We ran r²SCAN on a (110) slab of α-tin difluoride (Sn termination above F and SnF3, from the bulk band edges) and found that its ionization potential (IP) is 5.64 eV.
When the (110) surface of Ca3Mo2O7 (Cc) (ending in O (out of CaO) over Ca (out of CaO) and MoO2, from the bulk band edges) is calculated with r2SCAN+U, the ionization potential (IP) is 3.96 eV.
We ran r²SCAN on the (110) surface of CaAu3Ga (Pa-3) (ending in Ga (out of Ca2Ga2) over Au) and found that its vacuum work function is 4.21 eV.
We ran r²SCAN on a (0001) slab of trigonal titanium lead oxide Ti6Pb2O (P-3m1) (a half-occupied layer of O termination above Pb) and found that its vacuum work function is 4.15 eV.
When Ti interstitial migration in hexagonal zinc monoxide (P6_3mc) (wurtzite, net charge +4) is calculated with HSE06 (remark: In r2SCAN a form with the displaced host atom further from the guest, or the host further rearranged, lies up to 0.5 eV below the lowest compact form), the migration barrier within the (0 0 1) plane is 1.39 eV.
When As on O's site in cubic Y2O3 (Ia-3) is calculated with r2SCAN with HSE06 band edges (remark: further charges may be stable), the (3+/+) charge transition level above the VBM is 2.02 eV, the (3+/+) charge transition level below the CBM is 3.63 eV, the (+/-) charge transition level above the VBM is 3.41 eV and the (+/-) charge transition level below the CBM is 2.25 eV.
We ran r2SCAN+rVV10 on a (10-1) slab of monoclinic Ge3SbSe6 (P2_1/m) (Se termination above Ge, Se and Ge) and found that its vacuum work function is 5.13 eV.
When a La–Al defect pair (LaHf–AlZr) in monoclinic hafnium zirconate (Pc) (an ordered alloy) is calculated with r²SCAN (remark: the host may rearrange around Al_Zr–La_Hf(0)), the binding energy of the complex (positive if bound) for (Al_Zr–La_Hf)× formed from Al_Zr× + La_Hf× is 1.04 eV.